Calculated properties

formula; case; functional; remark; result
aqueous [Ru(C4H4O6)(H2O)3] complex; "octahedral, singlet, ligand bound by 1 alcohol OH and 2 carboxyl O, protonated at alcohol O and coordinated alcohol O; ligand, in any protonation state: L-tartrate"; ωB97M-V/SMD//B3LYP-D4 with no outer waters; -; "Ru IAO atomic charge 0.89 e; intrinsic atomic orbital charge on the L-tartrate ligand -1.37 e; average H2O ligand charge (IAO) 0.16 e; most positive H atomic charge (IAO) 0.434 e"
RuF(OH)2(H2O)3⁺ (aq); octahedral, triplet; ωB97M-V/SMD//B3LYP-D4 with no outer waters; -; "Ru IAO atomic charge 1.71 e; IAO charge q(F) of the ligand atom -0.56 e; average IAO charge per hydroxide ligand -0.38 e; average H2O ligand charge (IAO) 0.20 e; most positive H atomic charge (IAO) 0.455 e; Ru spin population 1.57"
aqueous [Ru(C2O4)(OH)(H2O)3] complex; "octahedral, doublet, ligand bound by 2 carboxyl O; ligand, in any protonation state: oxalate"; ωB97M-V/SMD//B3LYP-D4 with no outer waters; -; "Ru IAO atomic charge 1.33 e; intrinsic atomic orbital charge on the oxalate ligand -1.39 e; net IAO charge on coordinated hydroxide -0.49 e; average H2O ligand charge (IAO) 0.18 e; most positive H atomic charge (IAO) 0.445 e; Ru spin population 0.87"
[Ru(C9H6NO)(H2O)4]2+ cation in aqueous media; "octahedral, doublet, ligand bound by 1 phenolic O and 1 ring N; ligand, in any protonation state: 8-hydroxyquinolinate"; ωB97M-V/SMD//B3LYP-D4 with no outer waters; -; "Ru IAO atomic charge 1.32 e; intrinsic atomic orbital charge on the 8-hydroxyquinolinate ligand -0.18 e; average H2O ligand charge (IAO) 0.22 e; most positive H atomic charge (IAO) 0.453 e; Ru spin population 0.85"
[RuO3(OH)2]2− in water; trigonal bipyramidal, triplet; ωB97M-V/SMD//B3LYP-D4 with no outer waters; -; "Ru IAO atomic charge 1.82 e; average IAO charge per hydroxide ligand -0.65 e; average IAO charge per oxo ligand -0.84 e; most positive H atomic charge (IAO) 0.366 e; Ru spin population 1.15"
[RuF(OH)5]2− in water; octahedral, triplet; ωB97M-V/SMD//B3LYP-D4 with no outer waters; a species may have a lower form; "Ru IAO atomic charge 1.70 e; IAO charge q(F) of the ligand atom -0.70 e; average IAO charge per hydroxide ligand -0.60 e; most positive H atomic charge (IAO) 0.378 e; Ru spin population 1.67"
aqueous [Ru(NH2OH)2(H2O)4]²⁺; "octahedral, singlet, ligand bound by 2 amine N, protonated at O on N ×2; ligand, in any protonation state: hydroxylamine"; ωB97M-V/SMD//B3LYP-D4 with no outer waters; -; "Ru IAO atomic charge 0.84 e; average NH2OH ligand charge (IAO) 0.24 e; average H2O ligand charge (IAO) 0.17 e; most positive H atomic charge (IAO) 0.440 e"
aqueous [RuOF4(HF)] complex; distorted octahedral, triplet; ωB97M-V/SMD//B3LYP-D4 with no outer waters; -; "Ru IAO atomic charge 2.12 e; ⟨q_IAO⟩ of the F ligands -0.49 e; partial charge of the coordinated HF group in the intrinsic atomic orbital basis 0.07 e; IAO-derived charge on the oxo (=O) ligand -0.21 e; most positive H atomic charge (IAO) 0.530 e; Ru spin population 1.34"
aqueous [RuO2(H2O)4]²⁺; octahedral, triplet; ωB97M-V/SMD//B3LYP-D4 with no outer waters; -; "Ru IAO atomic charge 1.76 e; average H2O ligand charge (IAO) 0.23 e; average IAO charge per oxo ligand -0.34 e; most positive H atomic charge (IAO) 0.463 e; Ru spin population 0.74"
[RuF2(OH)3(H2O)]2− in water; octahedral, doublet; ωB97M-V/SMD//B3LYP-D4 with no outer waters; -; "Ru IAO atomic charge 1.37 e; ⟨q_IAO⟩ of the F ligands -0.77 e; average IAO charge per hydroxide ligand -0.65 e; intrinsic atomic orbital (IAO) charge of the aqua ligand 0.13 e; most positive H atomic charge (IAO) 0.429 e; Ru spin population 0.89"